Simulation summary

When TiHfO4 (100) (space group I-4m2, tetragonal) (5.9 Å slab) is calculated with DFT-PBE, the surface energy is 0.73 J/m².

We ran PW91 on Ca2Ge2Se3Te3 (010) (space group Cm, monoclinic) (4.8 Å slab) (remark: doubtful: it includes the strain energy of another functional's geometry) and found that its surface energy is 0.16 J/m².

When m-ZrO2 (010) (10.4 Å slab) is calculated with MACE-MPA-0 (machine-learned potential), the surface energy is 2.12 J/m². In experiments on ZrO2 (monoclinic, P21/c), the mean surface energy is 1.9 J/m² (surface enthalpy, derived from calorimetric data).

We ran r2SCAN+rVV10+SOC on Sn2CuAu (10-10) (space group P-3m1, trigonal) (11.0 Å slab) (remark: doubtful: it includes the strain energy of another functional's geometry) and found that its surface energy is 0.97 J/m².

We ran DFT-PBE on Rb4HCl3 (110) (space group P4/mmm, tetragonal) (16.2 Å slab) (remark: doubtful: it includes the strain energy of another functional's geometry) and found that its surface energy is 0.09 J/m².

We ran DFT-PBE on CuPt-ordered In2PAs (11-20) (space group R3m, rhombohedral) (4.3 Å slab) and found that its surface energy is 0.41 J/m².

When GaInSc2N4 (010) (space group P21/m, monoclinic) (4.7 Å slab) is calculated with PET-MAD-S 1.6 (machine-learned potential), the surface energy is 2.38 J/m².

We ran PET-MAD-S 1.6 (machine-learned potential) on TiBeCTe (11-20) (space group R3m, rhombohedral) (6.7 Å slab) (remark: doubtful: the cells may differ in a second way, such as a distortion that only some of them made, so their differences needn't come from the stated change) and found that its surface energy is -0.71 J/m².

When the (0001) surface of hexagonal Na3Bi (space group P63/mmc) (14.4 Å film) is calculated with DFT (LDA), the surface energy is 0.35 J/m².

When the (010) surface of FeNiB2 (space group Pmc21) (7.9 Å film) is calculated with MACE-MPA-0 (machine-learned potential), the surface energy is 2.29 J/m².

When WC-type MoN (11-20) (space group P-6m2, hexagonal) (8.6 Å slab) is calculated with DFT-PBE, the surface energy is 1.85 J/m².

We ran PET-OMat-S+D3(BJ) (machine-learned potential) on ZnBe3S2Te2 (11-20) (space group R3m, rhombohedral) (9.6 Å slab) and found that its surface energy is 0.57 J/m².

We ran MACE-MPA-0 (machine-learned potential) on GeSiO4 (001) (space group P21, monoclinic) (14.1 Å slab) and found that its surface energy is 1.39 J/m².

We ran DFT-r2SCAN on SnNaN (11-20) (space group P63mc, hexagonal) (10.0 Å slab) (remark: doubtful: it includes the strain energy of another functional's geometry) and found that its surface energy is 0.88 J/m².

We ran DFT-PBEsol on ferroelectric orthorhombic HfO2 (100) (7.8 Å slab) and found that its surface energy is 1.53 J/m².

We ran PET-OMat-S (machine-learned potential) on the (100) surface of CoNiCu (space group Imm2) (3.7 Å film) and found that its surface energy is 2.18 J/m².

When the (001) surface of moganite (SiO2) (space group C2/c) (13.7 Å film) is calculated with TPSS (remark: doubtful: it includes the strain energy of another functional's geometry), the surface energy is 2.20 J/m². As measured, SiO2 (phase not stated) has a mean surface energy of 0.287 J/m².

When Al3CuTi (11-20) (space group P3m1, trigonal) (6.2 Å slab) is calculated with PET-OMat-S (machine-learned potential), the surface energy is 1.26 J/m².

When a (110)-oriented surface of osbornite (TiN) (6.0 Å slab) is calculated with DFT-PBEsol, the surface energy is 3.05 J/m².

When L12 Fe3Pt (111) (4.3 Å slab) is calculated with DFT (LDA) (remark: doubtful: it includes the strain energy of another functional's geometry), the surface energy is 2.49 J/m².

When HfTiCrN3 (010) (space group Imm2, orthorhombic) (8.6 Å slab) is calculated with optB88-vdW (remark: doubtful: it includes the strain energy of another functional's geometry), the surface energy is 1.47 J/m².

When In2S2Se (100) (space group C2, monoclinic) (4.9 Å slab) is calculated with DFT-PBE, the surface energy is 0.26 J/m².

When Al7Co (010) (space group C2/m, monoclinic) (5.7 Å slab) is calculated with PET-OMat-S (machine-learned potential), the surface energy is 1.07 J/m².

We ran DFT-r2SCAN on Hf2CSi (100) (space group Pmn21, orthorhombic) (4.8 Å slab) (remark: doubtful: it includes the strain energy of another functional's geometry) and found that its surface energy is 2.49 J/m².